DFT results

Q: What does PBEsol+DMFT give for the (110) MnNi2Zn surface (space group Fm-3m) (8.0 Å film)?
A: The largest lasting moment of a d shell in the paramagnet is 3.786 μB and the largest instantaneous moment of a d shell is 3.878 μB.

Task: estimate the PBEsol+DMFT result for Ruddlesden-Popper Sr3Fe2O6 (remark: not the ground state).
Answer: largest lasting moment of a d shell in the paramagnet 4.630 μB and largest instantaneous moment of a d shell 4.665 μB

Task: estimate the PBEsol+DMFT result for VWGeSi3 (space group P4mm).
Answer: largest lasting moment of a d shell in the paramagnet 0.145 μB and largest instantaneous moment of a d shell 1.817 μB

Task: estimate the PBEsol+DMFT result for MnSnSe4 (space group P-1).
Answer: largest lasting moment of a d shell in the paramagnet 3.220 μB and largest instantaneous moment of a d shell 3.444 μB

Q: What does PBEsol+DMFT give for neutral Li in an interstitial position (Li(i)) in LaNiO3 (space group Imma) (40-atom cell)?
A: The largest lasting moment of a d shell in the paramagnet is 0.912 μB and the largest instantaneous moment of a d shell is 1.465 μB.

Task: estimate the PBEsol+DMFT result for La2CrGa6 (space group Fm-3m) (remark: not the ground state).
Answer: largest lasting moment of a d shell in the paramagnet 2.462 μB and largest instantaneous moment of a d shell 2.998 μB

Q: What does PBEsol+DMFT give for FeW3B4 (space group Pc)?
A: The largest lasting moment of a d shell in the paramagnet is 1.063 μB, the largest instantaneous moment of a d shell is 2.019 μB and the mass enhancement of the quasiparticles is 1.865.

Q: What does PBEsol+DMFT give for a P-for-As substitution (P(As)) in VMn2As (space group Fm-3m) (1 in 8)?
A: The largest lasting moment of a d shell in the paramagnet is 0.101 μB and the largest instantaneous moment of a d shell is 1.843 μB.

Q: What does PBEsol+DMFT give for a Si-for-P substitution (SiP) in LiMnPO5 (space group P-1) (1 in 4)?
A: The largest lasting moment of a d shell in the paramagnet is 2.844 μB and the largest instantaneous moment of a d shell is 3.067 μB.

Task: estimate the PBEsol+DMFT result for a neutral missing O atom (VO) (4-fold site) in Sr2CrTaO6 (space group I4/m) (30-atom cell) (remark: not the ground state).
Answer: largest lasting moment of a d shell in the paramagnet 3.367 μB and largest instantaneous moment of a d shell 3.517 μB

Q: What does PBEsol+DMFT give for a (0001)-oriented slab of TiCo3 (about 8 Å thick, with Pt for the outermost Ti)?
A: The largest lasting moment of a d shell in the paramagnet is 0.803 μB, the largest instantaneous moment of a d shell is 1.633 μB and the mass enhancement of the quasiparticles is 2.046.

Q: What does PBEsol+DMFT give for Co2PdAu6 (space group C2/m)?
A: The largest lasting moment of a d shell in the paramagnet is 1.879 μB and the largest instantaneous moment of a d shell is 1.968 μB.

Task: estimate the PBEsol+DMFT result for MgNbOsGa (space group F-43m).
Answer: largest lasting moment of a d shell in the paramagnet 0.046 μB and largest instantaneous moment of a d shell 1.694 μB

Task: estimate the PBEsol+DMFT result for the (110) RuIrO4 surface (space group I41md) (11.2 Å film).
Answer: largest lasting moment of a d shell in the paramagnet 0.609 μB, largest instantaneous moment of a d shell 1.690 μB and mass enhancement of the quasiparticles 1.237

Task: estimate the PBEsol+DMFT result for a neutral missing Ni atom (VNi) in Ni2Sn3 (space group P63/mmc) (30-atom cell).
Answer: largest lasting moment of a d shell in the paramagnet 0.035 μB and largest instantaneous moment of a d shell 0.963 μB

Task: estimate the PBEsol+DMFT result for a (100)-oriented slab of CaMn2NP (about 7 Å thick (on the ordered crystal's own axes), with Zn for the outermost Mn).
Answer: largest lasting moment of a d shell in the paramagnet 1.161 μB, largest instantaneous moment of a d shell 2.247 μB and mass enhancement of the quasiparticles 2.127

Q: What does PBEsol+DMFT give for double perovskite Ba2YMoO6?
A: The largest lasting moment of a d shell in the paramagnet is 0.691 μB, the largest instantaneous moment of a d shell is 1.635 μB and the mass enhancement of the quasiparticles is 1.777.

Q: What does PBEsol+DMFT give for the (010) AgCoF4 surface (space group Cmmm) (3.6 Å film) (remark: not the ground state)?
A: The largest lasting moment of a d shell in the paramagnet is 3.838 μB and the largest instantaneous moment of a d shell is 3.857 μB.

Q: What does PBEsol+DMFT give for a Cr-for-Mn substitution (CrMn) (next to 4 Mn and 4 Sn) in Mn2CoSn (space group F-43m) (1 in 16)?
A: The largest lasting moment of a d shell in the paramagnet is 3.578 μB and the largest instantaneous moment of a d shell is 3.724 μB.

Task: estimate the PBEsol+DMFT result for a neutral missing Ni atom (VNi) (next to 9 Ni and 3 Sn) in Ni5Sn (space group R32) (24-atom cell).
Answer: largest lasting moment of a d shell in the paramagnet 0.225 μB and largest instantaneous moment of a d shell 1.015 μB

Q: What does PBEsol+DMFT give for ordered Cr3Sn0.25Si0.75 (space group Fm-3)?
A: The largest lasting moment of a d shell in the paramagnet is 0.125 μB, the largest instantaneous moment of a d shell is 1.949 μB and the mass enhancement of the quasiparticles is 1.268.

Task: estimate the PBEsol+DMFT result for FeAg3F7 (space group Cmmm) (remark: not the ground state).
Answer: largest lasting moment of a d shell in the paramagnet 4.818 μB and largest instantaneous moment of a d shell 4.835 μB

Q: What does PBEsol+DMFT give for a Cd-for-Zn substitution (CdZn) in Cu2ZnO4 (space group I41/amd) (1 in 4) (remark: not the ground state)?
A: The largest lasting moment of a d shell in the paramagnet is 1.656 μB and the largest instantaneous moment of a d shell is 1.732 μB.

Q: What does PBEsol+DMFT give for an Ag-for-Ir substitution (AgIr) in IrCoSi (space group P4/nmm) (1 in 8)?
A: The largest lasting moment of a d shell in the paramagnet is 0.296 μB and the largest instantaneous moment of a d shell is 1.398 μB.

Q: What does PBEsol+DMFT give for neutral antisite Pd on the Ag sublattice (PdAg) in PdAg2F6 (space group P-31m) (27-atom cell)?
A: The largest lasting moment of a d shell in the paramagnet is 1.845 μB and the largest instantaneous moment of a d shell is 1.890 μB.

Q: What does PBEsol+DMFT give for HfTiGe2Se8 (space group I-4)?
A: The largest lasting moment of a d shell in the paramagnet is 0.006 μB, the largest instantaneous moment of a d shell is 1.517 μB and the mass enhancement of the quasiparticles is 1.022.

Task: estimate the PBEsol+DMFT result for the (0001) MgCoO3 surface (space group R-3) (18.0 Å film).
Answer: largest lasting moment of a d shell in the paramagnet 1.002 μB and largest instantaneous moment of a d shell 1.557 μB

Task: estimate the PBEsol+DMFT result for HfMoCN (space group P31m).
Answer: largest lasting moment of a d shell in the paramagnet 0.202 μB and largest instantaneous moment of a d shell 1.752 μB

Task: estimate the PBEsol+DMFT result for a Mn-for-Cu substitution (MnCu) in CuAu-ordered copper indium sulfide (1 in 8).
Answer: largest lasting moment of a d shell in the paramagnet 4.761 μB and largest instantaneous moment of a d shell 4.788 μB

Task: estimate the PBEsol+DMFT result for a Cr-for-Cu substitution (CrCu) in alpha-copper gallium oxide (14.3% Cr).
Answer: largest lasting moment of a d shell in the paramagnet 4.611 μB and largest instantaneous moment of a d shell 4.655 μB

Task: estimate the PBEsol+DMFT result for the (100) RhAg2F8 surface (space group C2/m) (9.6 Å film).
Answer: largest lasting moment of a d shell in the paramagnet 0.899 μB, largest instantaneous moment of a d shell 1.423 μB and mass enhancement of the quasiparticles 1.373

Task: estimate the PBEsol+DMFT result for TaNb2 (space group I4/mmm).
Answer: largest lasting moment of a d shell in the paramagnet 0.128 μB, largest instantaneous moment of a d shell 1.738 μB and mass enhancement of the quasiparticles 1.079